DFT results

At the PBE level, monoclinic V3Se4 (space group C2/m, No. 12) (+2% biaxial strain in (001), no Poisson relaxation) shows an electronic density of states near the Fermi level (within about 0.2 eV) of 0.432 states/eV per atom, an electron spin polarization in an energy window around E_F of 26.60 % and a maximum spin magnetic moment on a single atom of 2.345 μB.

At the PBE level, delta-molybdenum mononitride (space group P63mc, No. 186) (+2% biaxial strain in (0001), no Poisson relaxation) (remark: doubtful: the average over energy may be far from the value at the Fermi level itself, and can even change the other way) shows an electronic density of states near the Fermi level (within about 0.4 eV) of 0.405 states/eV per atom.

At the HSE06@PBE level, monoclinic ordered Mg0.75Zn0.25S (space group C2/m, No. 12) (+2.4% biaxial strain parallel to (010)) shows a calculated E_g (direct) of 2.840 eV.

According to LDA, orthorhombic ZnCd2SeTe2 (space group Imm2, No. 44) has a m_e* of 0.06 m0.